First-principles data

At the TASK level, RuP4 in C2221, #20 shows a calculated min. direct gap of 1.651 eV. Experiment gives RuP4 (r, CdP4 type, P21/c) a band gap of 0.38 eV (powder, 300 to 500 K, thermal gap, twice the resistivity activation energy, resistivity vs temperature).

At the HSE06+D3(BJ) level, C5H4N2S2 in P21/m shows a calculated min. direct gap of 1.609 eV.